When BaSiN₂ (I4̄2d, #122) is calculated with WC, the hole conductivity effective mass (directional harmonic mean) is 0.753 mₑ.